FeZn₄ (I4/m, #87) | r²SCAN | average Bader charge of Fe: 0.05 e | average Bader charge of Zn: -0.01 e
Y₆GeTe₅ (C2/m, #12) | r2SCAN+rVV10 | average Bader charge of Y: 1.66 e | average Bader charge of Ge: -2.36 e | average Bader charge of Te: -1.52 e
Ba₃Mg₂Ag₄ (C2/m, #12) | r²SCAN | average Bader charge of Ba: 1.16 e | average Bader charge of Mg: 1.02 e | average Bader charge of Ag: -1.38 e
ScNb₂Mn₃ (P4/mmm, #123) | r²SCAN | average Bader charge of Sc: 1.37 e | average Bader charge of Nb: 0.33 e | average Bader charge of Mn: -0.68 e
NaTlAg₂Te₂ (P3̄m1, #164) | r2SCAN+rVV10 | average Bader charge of Na: 0.85 e | average Bader charge of Tl: 0.45 e | average Bader charge of Ag: 0.04 e | average Bader charge of Te: -0.69 e
Zr₆Co₂₃ (Fm3̄m, #225) | r²SCAN | average Bader charge of Zr: 1.47 e | average Bader charge of Co: -0.38 e
Ba3Si6O9N4 (P3) | r²SCAN | average Bader charge of Ba: 1.65 e | average Bader charge of Si: 3.26 e | average Bader charge of O: -1.65 e | average Bader charge of N: -2.42 e
defect chalcopyrite ZnAl₂Te₄ | r2SCAN+rVV10 | average Bader charge of Zn: 0.59 e | average Bader charge of Al: 1.99 e | average Bader charge of Te: -1.14 e
Y₂RhSe (Cmcm, #63) | r²SCAN | average Bader charge of Y: 1.69 e | average Bader charge of Rh: -1.88 e | average Bader charge of Se: -1.51 e
Sr₂CaPt₂ (Immm, #71) | r²SCAN | average Bader charge of Sr: 1.28 e | average Bader charge of Ca: 1.24 e | average Bader charge of Pt: -1.90 e
ordered NiSn₀.₅Ge₀.₅ (P6̄m2, #187) | r²SCAN | average Bader charge of Ni: -0.32 e | average Bader charge of Sn: 0.53 e | average Bader charge of Ge: 0.11 e
MoPd6Au (P4/mmm) | r²SCAN | average Bader charge of Mo: 1.12 e | average Bader charge of Pd: -0.15 e | average Bader charge of Au: -0.23 e
YNi₄ (C2/m, #12) | r²SCAN | average Bader charge of Y: 1.65 e | average Bader charge of Ni: -0.41 e
SrNiCuSi (P6̄m2, #187) | r²SCAN | average Bader charge of Sr: 1.35 e | average Bader charge of Ni: -0.61 e | average Bader charge of Cu: -0.43 e | average Bader charge of Si: -0.31 e
VSiP (C2/m, #12) | r²SCAN | average Bader charge of V: 1.01 e | average Bader charge of Si: -0.19 e | average Bader charge of P: -0.82 e
ZrRuAl₅ (P4/mmm, #123) | r²SCAN | average Bader charge of Zr: 1.03 e | average Bader charge of Ru: -4.69 e | average Bader charge of Al: 0.73 e
ZrNiRhPt (Pmmm, #47) | r²SCAN | average Bader charge of Zr: 1.78 e | average Bader charge of Ni: -0.10 e | average Bader charge of Rh: -0.63 e | average Bader charge of Pt: -1.06 e
Y₂AgAu₆ (C2/m, #12) | r²SCAN | average Bader charge of Y: 1.82 e | average Bader charge of Ag: 0.14 e | average Bader charge of Au: -0.63 e
Mn₂CoIn (Imm2, #44) | r²SCAN | average Bader charge of Mn: 0.31 e | average Bader charge of Co: -0.41 e | average Bader charge of In: -0.21 e
AgSCl (Cm) | r2SCAN+rVV10 | average Bader charge of Ag: 0.63 e | average Bader charge of S: -0.08 e | average Bader charge of Cl: -0.55 e
Fr₃OsF₇ (P4/mbm, #127) | r²SCAN | average Bader charge of Fr: 0.94 e | average Bader charge of Os: 2.32 e | average Bader charge of F: -0.74 e
CaScAu2 (P4/mmm) | r²SCAN | average Bader charge of Ca: 1.38 e | average Bader charge of Sc: 1.66 e | average Bader charge of Au: -1.52 e
C8H8FNO (Cc) | r2SCAN+rVV10 | average Bader charge of C: 0.29 e | average Bader charge of H: 0.13 e | average Bader charge of O: -1.28 e | average Bader charge of N: -1.36 e | average Bader charge of F: -0.70 e
Sr2ScUO6 (P21/c) | r2SCAN+U | average Bader charge of Sr: 1.61 e | average Bader charge of Sc: 2.11 e | average Bader charge of U: 2.75 e | average Bader charge of O: -1.35 e